Calculated properties

revTPSS predicts that ZrVNbN3 (space group P3m1) has a N(E) within ~0.2 eV of E$_F$ of 0.609 states/eV per atom.
DFT-r2SCAN predicts that LaNb$_2$Ru$_3$ (space group P4/mmm, no. 123) ((100)-plane biaxial strain: +2.4%) has a N(E) within ~0.2 eV of E$_F$ of 0.631 states/eV per atom, an E(ε) − E(0) of 21.31 meV atom⁻¹ and an average in-plane stress (σ$_{xx}$ + σ$_{yy}$)/2 (tensile > 0) of 7.533 GPa.
DFT (LDA) predicts that SnGeSi (space group C2/m, no. 12) ((100)-plane biaxial strain: -1.6%) has a N(E) within ~0.2 eV of E$_F$ of 0.025 states/eV per atom, an E(ε) − E(0) of 6.062 meV atom⁻¹ and an average in-plane stress (σ$_{xx}$ + σ$_{yy}$)/2 (tensile > 0) of -2.521 GPa.
DFT-r2SCAN gives Si$_4$GeSn$_3$ (space group P2, no. 3) (uniaxial [001] strain of +2.4%) a N(E) within ~0.2 eV of E$_F$ of 0.017 states/eV per atom, an E(ε) − E(0) of 3.897 meV atom⁻¹ and a σ (uniaxial, tension positive) of 2.072 GPa.
OFR2 predicts that IrAg$_2$CuAl$_4$ (space group P3m1, no. 156) (+1.6% [11$\bar{2}$0] uniaxial strain, lateral dimensions fixed) has a N(E) within ~0.2 eV of E$_F$ of 0.241 states/eV per atom.
WC predicts that LuMn2Si2 (space group I4/mmm) has a N(E) within ~0.2 eV of E$_F$ of 0.501 states/eV per atom, a near-E$_F$ spin polarization of 2.72 % and a highest spin magnetic moment among all atomic sites of 1.715 μB.
r2SCAN+SOC gives Mo$_2$TaVC$_2$ (space group Cm, no. 8) a N(E) within ~0.2 eV of E$_F$ of 0.599 states/eV per atom.
DFT-r2SCAN predicts that CaNi$_2$AgZn$_2$ (space group P$\bar{3}$m1, no. 164) (keeping the CaAu$_2$AgZn$_2$ lattice) has a N(E) within ~0.2 eV of E$_F$ of 0.552 states/eV per atom.
DFT (LDA) gives TiNi$_5$ (space group Cmmm, no. 65) a N(E) within ~0.2 eV of E$_F$ of 1.028 states/eV per atom.
DFT (LDA) predicts that AlB2-type ScB$_2$ ((0001)-plane biaxial strain: -0.8%) has a N(E) within ~0.2 eV of E$_F$ of 0.308 states/eV per atom, an average v$_F$ of 6.081 10⁵ m/s, an E(ε) − E(0) of 2.135 meV atom⁻¹ and an average in-plane stress (σ$_{xx}$ + σ$_{yy}$)/2 (tensile > 0) of -4.601 GPa.
DFT-HSE06 gives LaInAl$_3$ (space group I4mm, no. 107) a N(E) within ~0.2 eV of E$_F$ of 0.457 states/eV per atom.
HSE03 predicts that NbO (space group Pm$\bar{3}$m, no. 221) has a N(E) within ~0.2 eV of E$_F$ of 0.280 states/eV per atom.
DFT-r2SCAN predicts that AgAl$_7$ (space group P2/m, no. 10) has a N(E) within ~0.2 eV of E$_F$ of 0.369 states/eV per atom.
DFT-HSE06 gives BaCrNiAs$_2$ (space group I$\bar{4}$m2, no. 119) (under an applied pressure of 12 GPa) (remark: doubtful) a N(E) within ~0.2 eV of E$_F$ of 0.166 states/eV per atom, a near-E$_F$ spin polarization of 99.80 % and a highest spin magnetic moment among all atomic sites of 3.110 μB.
DFT-HSE06 gives HfTiIr$_2$Cu$_2$Ga$_2$ (space group P$\bar{4}$m2, no. 115) a N(E) within ~0.2 eV of E$_F$ of 0.530 states/eV per atom.
DFT (LDA) predicts that ZnScSe$_2$ (space group R$\bar{3}$m, no. 166) (keeping the MgScSe$_2$ lattice) has a N(E) within ~0.2 eV of E$_F$ of 0.578 states/eV per atom and an average v$_F$ of 3.092 10⁵ m/s.
DFT-HSE06 predicts that TiBiS2 (space group P-6m2) has a N(E) within ~0.2 eV of E$_F$ of 0.149 states/eV per atom, a near-E$_F$ spin polarization of 9.27 % and a highest spin magnetic moment among all atomic sites of 0.702 μB.
HSE03+SOC gives SrY$_3$Zn$_2$ (space group P4/mmm, no. 123) (keeping the SrCa$_3$Zn$_2$ lattice) a N(E) within ~0.2 eV of E$_F$ of 1.108 states/eV per atom.
DFT-PBEsol gives La$_4$SiGeS$_2$ (space group I$\bar{4}$m2, no. 119) (remark: doubtful: the average over energy may be far from the value at the Fermi level itself, and can even change the other way) a N(E) within ~0.2 eV of E$_F$ of 0.352 states/eV per atom.
r2SCAN+D3(BJ)+SOC predicts that VWSe$_3$Te (space group P3m1, no. 156) has a N(E) within ~0.2 eV of E$_F$ of 0.082 states/eV per atom, a highest spin magnetic moment among all atomic sites of 1.074 μB and a maximum magnitude of the site-projected orbital moment of 0.010 μB.
DFT (LDA) gives cubic TiC (uniaxial [111] strain of +1%) a N(E) within ~0.2 eV of E$_F$ of 0.154 states/eV per atom, an average v$_F$ of 5.358 10⁵ m/s, an E(ε) − E(0) of 1.327 meV atom⁻¹ and a σ (uniaxial, tension positive) of 4.483 GPa.
MS-B86bl predicts that YSc$_3$Cu$_4$ (space group P4/mmm, no. 123) (keeping the YSc$_3$Pd$_4$ lattice) has a N(E) within ~0.2 eV of E$_F$ of 0.618 states/eV per atom.
r2SCAN+rVV10 predicts that Sc$_3$CoAl$_3$Sn$_2$ (space group P$\bar{6}$2m, no. 189) (keeping the Sc$_3$CoAl$_3$Ge$_2$ lattice) has a N(E) within ~0.2 eV of E$_F$ of 0.276 states/eV per atom.
DFT-r2SCAN predicts that HfTiOS (space group P6$_3$mc, no. 186) has a N(E) within ~0.2 eV of E$_F$ of 0.443 states/eV per atom.